Calculated properties

formula, system, method, "migration barrier for Rb by vacancies along the easiest path, by HSE06 [eV]"
antifluorite Rb2O, "ion: Rb, by: vacancy, directions: 1", "a search for hops corrected in HSE06 (with a learned potential, which alone relaxed some or all structures)", 0.20